DFT results

r²SCAN predicts that Ni2In-type CoMnSi has a ρ_calc of 6.77 g cm⁻³, an energy relative to the most stable decomposition products of 90 meV atom⁻¹, a cohesive energy (E_coh) of 4.58 eV per atom and a DOS at EF of 0.41 per eV per atom.